Calculated properties

Calculations on hexagonal InN (P63mc) with Si substituting for 6.25% of the In atoms (2.0×10²¹ cm⁻³) (neutral dopants on a regular lattice, r2SCAN cell of the dopant-free crystal, SOC off) with DFT (r2SCAN) (remark: not checked against measurements) yield a doped-to-undoped band velocity ratio at the Fermi surface, corrected for supercell band folding of 0.92, a Fermi-surface spectral weight of the unfolded band of 82 %, a Si character of the band at the Fermi surface of 2.5 % and a pre-doping band weight on the replaced atom at EF of 2.5 %.

Calculations on indium on the arsenic site near the HfO₂/indium-terminated InAs(001) interface (5.0 Å into the InAs from interface 2, the lower cation-terminated (001) face of InAs against HfO2, at a site bonded to 4 In) with HISS (remark: one site in one model; a metastable level in HSE06; includes a wider rearrangement of the stack; its depth differs with its charge; the same calculation in HSE06 missed its lab check) yield an E(+4/+3) − EV, with EV of InAs of 0.17 eV.

Calculations on an O atom (neighbours Ga at 1.83 Å (which has 4 O), Ga at 1.83 Å (4 O), Zn at 2.00 Å (5 O)) in amorphous Ga-Zn oxide (Ga:Zn = 1:2) (defect-free, quenched sample 4) with HSE06 ΔSCF on r²SCAN geometries (remark: not checked against measurements; a learned potential made the glass) yield an O 1s core-level shift (CLS) from the mean O binding energy in the pristine film of 0.17 eV.

With TASK, we obtain for a Si vacancy near the interface of SiO₂ on the (1-100) face of 4H-SiC (4H-SiC side of interface 1, depth 1.9 Å, site with 4 C neighbors) (remark: one site in one model; shallow levels aren't counted; the defect moves or rebonds away from this site; its rebonding leaves an atom further out short of a bond; a broken-symmetry spin state) a stable charge state at the VBM of 4H-SiC of 2 e and a defect charge state with the Fermi level at the conduction band edge of 4H-SiC of -3 e.

With CCSD(T)//ωB97X-D3(BJ), we obtain for the gas-phase ion-pair formation e⁻ + Nb(OEt)2 → Nb(OEt)⁺ + OEt⁻ + e⁻ (remark: not checked against measurements) a thermochemical threshold at 0 K of 9.67 eV.

With PBEsol on HSE06 geometries, we obtain for Fe on Ga's site next to interstitial N in wurtzite GaN in P63mc (charge 0, spin 2, about Cs symmetry, nucleus: Ga with 4 N at 1.94 to 1.96 Å, 3.18 Å from the atom with the most spin) a CQ(⁶⁹Ga) of -6.26 MHz and a spin-up minus spin-down electron count in the atom's Voronoi cell of 0.002 electrons.

With RPBE//rev-vdW-DF2, we obtain for the reaction 6 W(s) + (CH3)3CNH2(g) → W2N(s) + 4 WC(s) + 11/2 H2(g) (remark: not checked against measurements) an electronic reaction energy ΔEr of 1.54 eV, a ΔrG at 200 °C, pi = 1 bar for every gas of -1.97 eV, a ΔrG at 300 °C, pi = 1 bar for every gas of -2.44 eV and a ΔrG at 400 °C, pi = 1 bar for every gas of -2.92 eV.

Calculations on SiMe3Cl adsorbed on fluorinated MgO(111), with 13.1 bridging F per nm² (molecular adsorbate, areal density 1.09 nm⁻²) with RPBE-D3//r²SCAN+rVV10 (remark: not checked against measurements) yield a ΔE_ads (negative means binding) of -0.39 eV.

With DFT (r2SCAN), we obtain for a Zn atom (bonded to 4 O; 3.86 Å from the defect) at interstitial H (charge -1; as a hydroxyl; nearest metals Ga at 2.2 Å, Ga at 2.5 Å, Zn at 2.6 Å, Zn at 2.6 Å and Zn at 2.9 Å) in amorphous ternary oxide containing gallium and zinc in a mole ratio of 1 to 5 (remark: such values missed their lab check; a learned potential made the glass; it may ionize in a larger cell; metals trap two of the electrons, and in HSE06 such forms are almost never as stable as charge +1) a ⁶⁷Zn quadrupole coupling constant (C_Q) of 22.9 MHz and an EFG tensor asymmetry of 0.56.

With r²SCAN+rVV10, we obtain for the reaction O-H* + O-B(OEt)2* → (O)2B(OEt)* + EtOH (later ligand exchange; following O-H* + B(OEt)3 → O-B(OEt)2* + EtOH; the grafted B is bonded to one O of the surface) on a-SiO₂ at a surface coverage of 4.1 OH/nm² (periodic cell with a 1.45 nm² cross section) (remark: one patch of a glass that a learned potential made) a slab HOMO energy vs. vacuum after reaction (any gas-phase product removed) of -7.94 eV, a lowest unoccupied energy level of the product slab with respect to vacuum, without any gaseous by-product of -1.66 eV and an outward dipole moment change Δμ per cell after the reaction step, relative to the surface before it, excluding any gas-phase product of -0.03 e Å.

With PBEsol ΔSCF on r²SCAN+rVV10 geometries, we obtain for an In atom (bonded to 3 I, and to 3 O of the surface) of intact adsorbed InI3 on hydroxylated α-Al₂O₃(0001) slab carrying 15.3 bridging OH groups per square nanometer of surface (surface concentration Γ = 0.73 nm⁻²) (remark: its lab check passed, but had no case like this; its calibration, in a metal, may not carry over) an In 3d5/2 core-level binding energy (CLBE, from the surface's pre-adsorption vacuum level, aligned to one measured peak) of 449.02 eV.

Calculations on a Si atom (bonded to H and 3 Cl, and to O of the surface) of intact adsorbed SiHCl3 on hydroxylated wurtzite ZnO(0001), with 5.6 bridging OH per nm² (coverage 0.92 per nm²) with HSE06 ΔSCF on r²SCAN+rVV10 geometries (remark: not checked against measurements; the slab has an unscreened polarization field; at best metastable, as a reacted form is lower; a bond of the surface opens) yield an EB(Si 2p3/2) − EB(Si 2p3/2 of gaseous SiHCl₃, site bonded to H and 3 Cl) of -3.36 eV.

Calculations on RhCl₃* + B* → RhCl₂* + BCl* over Rh(111) at an B precoverage of 23.8 per nm² (simulation cell of 1.01 nm² in the surface plane) with RPBE//rev-vdW-DF2 (remark: the layer has a lower arrangement that the search missed; the barrier may be too high, as the path starts above the reactants' lowest state; the surface itself rearranges; the layer rearranges into a lower form than its reference; the clean surface's value is doubtful) yield a change in apparent activation energy relative to the clean surface, both measured from the gas phase of -0.93 eV.

With HISS, we obtain for a nearest-neighbor P_Ge–Vac_Ge pair in diamond-cubic Ge (spin magnetic moments of 1 and 0 μB in charge states -2 and -3, respectively) (remark: such values missed their lab check) a vertical emission energy for recombination of a conduction band electron with the defect in charge state -2 of 0.11 eV, a vertical photoionization energy for electron emission from charge state -3 of 0.35 eV, a vertical emission energy for recombination of a valence band hole with the defect in charge state -3 of 0.71 eV and a vertical optical ionization energy, hole to the valence band, initial charge state -2 of 0.95 eV.

Calculations on a Mo atom (bonded to 4 N, and to 2 O of the surface) of intact adsorbed Mo(NtBu)2(NMe2)2 on hydroxylated monoclinic HfO2(-111), with 2.3 terminal OH and 2.3 bridging OH per nm² (coverage 0.57 per nm²) with PBEsol ΔSCF on r²SCAN+rVV10 geometries (remark: its lab check passed, but had no case like this; its calibration, in a metal, may not carry over; less sure for a transition metal in a compound) yield a Mo 3d5/2 core-level binding energy (CLBE, from the surface's pre-adsorption vacuum level, aligned to one measured peak) of 235.03 eV.

Calculations on an O atom (bonded to 4 Zn; 3.81 Å from the defect) at interstitial H (charge -1; as a hydroxyl; nearest metals Zn at 2.2 Å, In at 2.5 Å, Zn at 2.5 Å, Zn at 2.6 Å and Zn at 2.7 Å) in amorphous ternary oxide containing indium and zinc in a mole ratio of 1 to 2 with HSE06 on r²SCAN geometries (remark: such values missed their lab check; a learned potential made the glass; it may ionize in a larger cell; metals trap two of the electrons, and in HSE06 such forms are almost never as stable as charge +1; includes a lasting rearrangement of the glass) yield a nuclear quadrupole coupling constant C_Q of ¹⁷O of -2.12 MHz.